Computed values

ordered Sn0.3Si0.7 (#119), on the lattice of Ge3Si7 / MACE-MPA-0 (machine-learned potential) / lowest optical phonon frequency at Γ (imaginary shown as negative): 18.86 cm⁻¹
vulcanite CuTe (#59), +4.5% biaxial strain in the (001) plane / r2SCAN+D3(BJ) / DOS near E_F (about ±0.2 eV): 0.442 states/eV per atom / average v_F: 5.917 10⁵ m/s / average in-plane normal stress (+ tensile, − compressive): 2.791 GPa
NaKAsH (#156) / HSE06 / calculated band gap E_g: 1.4 eV
Ir3Rb2CsS6 (#8) / PBEsol / shear sound speed (polycrystalline): 2.412 km s⁻¹ / Debye temperature derived from elastic moduli: 289.5 K